Si (space group Fd3̄m), ordered alloy with C substituting for 1 of 32 Si atoms, electrically neutral I4̄3m cell of Si₃₁C, shear loading along [112̄] on (111), fully relaxed apart from the imposed shear | r2SCAN | deformation energy (42% strain in shear) 366.5 meV atom⁻¹
aluminum nitride (AlN) (space group P6₃mc), ordered alloy with Sn substituting for 1 of 8 Al atoms, hexagonal wurtzite, P3m1-symmetric Al₇SnN₈ cell with no net charge, shear deformation in the (101̄0)[1̄21̄0] system, otherwise stress-free | r2SCAN (remark: run without spin, though a magnetic state lies lower at the highest stress) | deformation energy (1.4% strain in shear) 0.0 meV atom⁻¹ | deformation energy (2.4% strain in shear) 0.9 meV atom⁻¹ | deformation energy (3.5% strain in shear) 2.5 meV atom⁻¹ | deformation energy (7% strain in shear) 13.7 meV atom⁻¹ | deformation energy (10.5% strain in shear) 33.6 meV atom⁻¹ | deformation energy (14% strain in shear) 61.6 meV atom⁻¹